Compound, Symmetry, Case, Functional, Remark, Result
ZrSiO4, I41/amd, "Al on Si's site, net spin 1 μB at charge 0 and 0 μB at charge -1", HSE06 hybrid DFT, the same atoms are lower as another defect; such energies were too low in their lab check, vertical emission energy if radiative (electron capture at charge 0) 4.49 eV; vertical photoionization energy (hole release from charge 0) 1.97 eV
GaN, -, "B–Li defect pair (BGa–LiGa), net magnetization 1 μB (q = +1), 0 μB (q = 0), metastable geometry for q = 0", HISS, the same atoms are lower as another defect; such values missed their lab check, vertical emission energy if radiative (electron capture at charge +1) 0.82 eV; vertical photoionization energy (electron release from charge 0) 3.40 eV; vertical emission energy if radiative (hole capture at charge 0) 0.66 eV; vertical photoionization energy (hole release from charge +1) 3.23 eV
ferroelectric orthorhombic HfO2, -, "Mg incorporated on the Hf sublattice (MgHf), total magnetic moment 1 μB for q = -1 and 0 μB for q = -2", DD-r²SCAN, one charge is never the lowest (negative U); such values missed their lab check, vertical emission energy if radiative (electron capture at charge -1) 3.79 eV; vertical photoionization energy (electron release from charge -2) 6.59 eV; vertical emission energy if radiative (hole capture at charge -2) 0.29 eV; vertical photoionization energy (hole release from charge -1) 3.08 eV
HfZrO4, Pc, "W on Hf's site next to interstitial H, net spin 1 μB at charge 0 and 2 μB at charge -1, in a metastable form at charge 0", HISS, such values missed their lab check, vertical emission energy if radiative (electron capture at charge 0) 0.86 eV; vertical photoionization energy (electron release from charge -1) 3.22 eV